Simulation summary

- clean anatase TiO2 (001) slab, etch step *TiCl3 + HCl(g) → *TiCl3-Cl + H (on 1 Cl) (HCl splitting its H-Cl bond; once the site has reacted with 3 HCl), 1.28 nm² surface cell: HSE06-D3(BJ)//r2SCAN+rVV10 (remark: not checked against measurements; a barrierless path may exist; a higher saddle may lie on the way; the saddle covers only a later part of the step; the surface is metastable, as it has a lower form) activation barrier (from the adsorbed state) 0.11 eV, transition-state energy (relative to the separated reactants) -0.43 eV, overall barrier (largest rise from any state to a later one) 0.11 eV
- hydroxyl-terminated α-Al2O3(0001), 15.3 bridging OH per nm², reaction CoCp(CO)2 → Co(C5H5)(CO)* + CO (neutral ligand's displacement), 1.37 nm² surface cell: RPBE//r2SCAN+rVV10 (remark: not checked against measurements; a spin crossing wasn't calculated; a structure isn't fully relaxed; its electronic state is in doubt) activation barrier (from the adsorbed state) 2.12 eV, transition-state energy (relative to the separated reactants) 2.36 eV, reverse barrier (from the adsorbed products) 0.17 eV
- otherwise hydrogen-covered germanium (001)-(2×1) surface, reaction SiH2Cl2(g) → SiH2Cl* + Cl* (dissociative adsorption; SiH2Cl goes to the Ge atom and Cl to the Sn atom) at neighbouring atoms of two dimers in one row (bare Ge and bare Sn), 2.56 nm² surface cell: rev-vdW-DF2//r2SCAN+rVV10 (remark: r2SCAN+rVV10 missed its lab check on barriers) activation barrier (from the adsorbed state) 0.56 eV, transition-state energy (relative to the separated reactants) 0.12 eV, reverse barrier 1.40 eV, overall barrier (largest rise from any state to a later one) 0.56 eV
- hydroxylated α-cristobalite SiO2(101) (4.9 OH/nm², single silanols), etch step (*CH2)SiF(CH3)2 + HCl(g) → *CH3 + SiClF(CH3)2(g) (HCl breaking the last Si-C back bond), 1.63 nm² surface cell: rev-vdW-DF2//r2SCAN+rVV10 (remark: r2SCAN+rVV10 missed its lab check on barriers) activation barrier (from the adsorbed state) 1.68 eV, transition-state energy (relative to the separated reactants) 1.30 eV, reverse barrier (from the adsorbed products) 2.34 eV
- otherwise H-covered AlN(0001), reaction Ga(C2H5)3(g) + NH2* → NH(Ga(C2H5)2)* + C2H6(g) (exchange with a surface group; the two bonds swap partners) at a surface Al atom, H on three top atoms in four, a neighbouring Al bears H, 1.00 nm² cell: ωB97M-V//r2SCAN+rVV10 (remark: not checked against measurements; a higher saddle may lie on the way; a lower path may exist; the saddle covers only a later part of the step; the saddle may be that of another motion; the surface rearranged as it relaxed) activation barrier (from an intermediate) 1.51 eV, transition-state energy (relative to the separated reactants) -1.13 eV, overall barrier (largest rise from any state to a later one, desorption included) 1.74 eV
- amorphous TiSi2O6 network, reaction Si-O + NH3 → Si-NH2 + H-O of one molecule with one Si-O bond, attack at the Si of one SiO4 unit, 1.63 Å bond taken as typical, leaving O shared by 2 Si with a bridging angle of 126°: r2SCAN+rVV10 (remark: barely checked against measurements; a learned potential made the glass; other bonds change too; probably about 0.2 eV too low, to judge by coupled cluster on molecules; the search is unsure in glasses with a metal; includes the molecule's move from another atom, where it may react more easily) activation barrier (from the molecule's lowest state beside the bond) 2.35 eV
- defective α-AlF3(01-12) surface with one AlF3 added as an ad-unit, ligand transfer F* + Si(CH3)3(NMe2) → NMe2* + SiF(CH3)3, which hands NMe2 to the added Al atom (originally bonded to 5 F), 1.92 nm² surface cell: RPBE//r2SCAN+rVV10 (remark: r2SCAN+rVV10 missed its lab check on barriers) activation barrier (from the adsorbed state) 1.88 eV, transition-state energy (relative to the separated reactants) 1.38 eV, reverse barrier (from the adsorbed products) 1.17 eV
- Ge/Si(001)-2×1 with its top layer made of Ge and nothing else adsorbed, reaction C3H7* → H* + C3H6(g) (β-hydride elimination; the group's β H atom goes to a surface Ge atom that is two bonds from its site) at the two atoms of one dimer (Ge-C3H7 and Ge-H), 2.36 nm² supercell: RPBE//r2SCAN+rVV10 (remark: not checked against measurements; a spin crossing wasn't calculated; a state with two lone dangling bonds may have a lower, spin-polarized form) activation barrier 1.55 eV, reverse barrier (from the adsorbed products) 0.38 eV, overall barrier (largest rise from any state to a later one, desorption included) 1.55 eV
- amorphous SiOCN containing 11 atomic percent hydrogen (modeled as Si40O40N18C10H14), reaction Si-O + HCl → Si-Cl + H-O of one molecule with one Si-O bond, for the bond with the lowest-energy transition state found: rev-vdW-DF2 on r2SCAN+rVV10 geometries (remark: barely checked against measurements; the glass is a bond-switching model; probably about 0.2 eV too low, to judge by coupled cluster on molecules) activation barrier (from the molecule's lowest state beside the bond) 0.92 eV
- Ge(100)(2×1) with two H atoms per dimer (one on each Ge), etch step (*Ge)2(*GeH)GeF + HF(g) → (*Ge)2GeF2 + *GeH2 (HF breaking the Ge-Ge dimer bond), 1.28 nm² surface cell: r2SCAN+rVV10 (remark: this method missed its lab check on barriers) activation barrier (from the adsorbed state) 1.47 eV
- monoclinic HfO2(-111) hydroxylated to 2.3 terminal OH/nm² and 2.3 bridging OH/nm², reaction O-H* + AsCl3 → O-AsCl2* + HCl (first ligand exchange), 1.31 nm² supercell: rev-vdW-DF2//r2SCAN+rVV10 (remark: r2SCAN+rVV10 missed its lab check on barriers; the reference surface relaxed to a lower form; the surface rearranged as it relaxed) activation barrier (from the adsorbed state) 0.44 eV, transition-state energy (relative to the separated reactants) -0.73 eV, reverse barrier (from the adsorbed products) 0.17 eV, overall barrier (largest rise from any state to a later one, desorption included) 0.64 eV
- amorphous Al2SiO5, reaction Si-O + HCl → Si-Cl + H-O of one molecule with one Si-O bond, at one 1.57 Å bond picked for a low transition state, with the attacked Si bonded to 4 O, and the leaving O to 1 Si and 1 Al at an angle of 134° to the bond: PBE0-D3(BJ) on r2SCAN+rVV10 geometries (remark: barely checked against measurements; a learned potential made the glass; other bonds change too; probably about 0.2 eV too low, to judge by coupled cluster on molecules; the search is unsure in glasses with a metal; the attacked bond doesn't fully break) activation barrier (from the molecule's lowest state beside the bond) 0.59 eV